Simulation summary

Q: What does GGA-PBEsol give for the (001) surface of FeAl5 (Pmma) (13.9 Å film)?
A: The γ_surf is 1.45 J/m2.

Task: estimate the r²SCAN result for a (100)-oriented Zn2AuLaGe surface (I4mm, #107) (8.5-Å-thick slab).
Answer: γ_surf 1.16 J/m2

Task: estimate the rev-vdW-DF2 result for a (11-20)-oriented RhNb4 surface (R-3m, #166) (9.1-Å-thick slab).
Answer: workfunction 4.64 eV

Q: What does HSE give for BaCaCo2O5 (P4/mmm)?
A: The theoretical band-gap energy is 0.00 eV.

Task: estimate the B3LYP result for Ga8P7As (P3m1, #156).
Answer: theoretical width of the largest electronic gap close to EF 2.352 eV and theoretical E_LUMO − E_HOMO 2.352 eV

Q: What does MS1 give for In2Sr3As4 (C2/m, #12)?
A: The electron band mass is 0.35 m₀.

Task: estimate the TM result for Ru2GeSi (Fm-3m, #225) (remark: doubtful: it includes the strain energy of another functional's geometry).
Answer: E_f -0.57 eV atom⁻¹

Task: estimate the r²SCAN result for a neutral vacant C site (Va_{C}) (site 2 of 3) in Ge4Si5C3 (P3m1, #156) (supercell of 36 atoms).
Answer: density of states N(E) averaged over approximately EF ± 0.4 eV 0.227 states/eV per atom

Q: What does vdW-DF3-opt2 give for a (110)-oriented Hg2Rb4O surface (C2/m, #12) (12.4-Å-thick slab)?
A: The workfunction is 2.16 eV.

Task: estimate the r²SCAN result for IrLaSr (P3m1, #156).
Answer: unit cell dimension a 4.246 Å and unit-cell edge length c 6.976 Å

Task: estimate the OFR2 result for Sb substituting for Mn in MnAl12 (Im-3) (1 in 4).
Answer: density of states N(E) averaged over approximately EF ± 0.4 eV 0.395 states/eV per atom

Q: What does rev-vdW-DF2 give for YMnCo4 (F-43m)?
A: The density of states N(E) averaged over approximately EF ± 0.4 eV is 1.120 states/eV per atom, the spin polarisation of the electronic states near the Fermi level is -61.69 % and the highest spin moment of any atom is 3.620 μ_B.

Task: estimate the GGA-PBEsol result for InAlSb2 (Amm2, #38).
Answer: ρ_calc 6.377 g/cc, In–neighbour distance averaged over the 8 closest atoms 3.144 Å and Al–neighbour distance averaged over the 8 closest atoms 3.118 Å

Task: estimate the rev-vdW-DF2 result for an atomically thin sheet of Mo2WS4Te2 (Cm, #8) (2-layer stack).
Answer: EA 3.92 eV

Task: estimate the HSE result for a neutral vacant Pb site (Va_{Pb}) in PbCdK2O4 (P2/m, #10) (32-atom supercell, referenced to the pure elements) (remark: doubtful: it includes the strain energy of another functional's geometry).
Answer: energy of formation 9.07 eV

Task: estimate the GGA-PBEsol result for Pd8Fe2Cr (C2/m, #12) (remark: not the ground state).
Answer: E_f -0.04 eV atom⁻¹

Task: estimate the DFT-LDA result for Ru on the Hf site (Ru_{Hf}) in 1T-HfSe2 (P-3m1, #164) (x_Ru = 25%) (remark: doubtful).
Answer: total spin magnetic moment of the cell 0.499 μ_B and highest spin moment of any atom 0.305 μ_B

Task: estimate the DFT-LDA result for Se on the S site (Se_{S}) in Ca2SCl2 (R-3m, #166) (substitution level 1/7) (remark: doubtful: it includes the strain energy of another functional's geometry).
Answer: substitutional energy 0.55 eV

Task: estimate the SCAN+rVV10 result for a (110)-oriented CoIr4 surface (I4/m, #87) (12.6-Å-thick slab).
Answer: workfunction 5.35 eV

Task: estimate the MS-PBEl result for a (010)-oriented HgPbBaO2Br2 surface (Cm, #8) (10.3-Å-thick slab).
Answer: EA 2.14 eV

Q: What does GGA-PBEsol give for the (11-20) surface of ZnInPS (R3m) (8.0 Å film)?
A: The EA is 3.90 eV.

Q: What does r²SCAN give for a neutral vacant Bi site (Va_{Bi}) in Bi2Cu2CaO4Se2 (I4/mmm, #139) (supercell of 33 atoms)?
A: The density of states N(E) averaged over approximately EF ± 0.4 eV is 0.695 states/eV per atom.

Q: What does SOGGA11 give for a neutral vacant In site (Va_{In}) (site 4 of 6) in GaIn6PAs6 (P1, #1) (supercell of 42 atoms)?
A: The total spin magnetic moment of the cell is 1.006 μ_B and the highest spin moment of any atom is 0.257 μ_B.

Task: estimate the OFR2 result for a neutral vacant Se site (Va_{Se}) (site 3 of 9) in Pt5Se9Te (P3m1, #156) (supercell of 45 atoms).
Answer: density of states N(E) averaged over approximately EF ± 0.4 eV 0.270 states/eV per atom